Calculated properties

With BEEF-vdW, we obtain for the YRhBi2 (100) surface in P4/nmm (9.0 Å thick film) a near-Fermi-level density of states (DOS, window half-width ≈ 0.2 eV) of 0.473 states/eV per atom.

Calculations on the (11-20) surface of MnIr3 in P-6m2 (4.0 Å film) with GGA-PBEsol yield a near-Fermi-level density of states (DOS, window half-width ≈ 0.2 eV) of 1.338 states/eV per atom, an electron spin polarization in an energy window around EF of 4.92 % and a highest spin moment of any atom of 2.342 μ_B.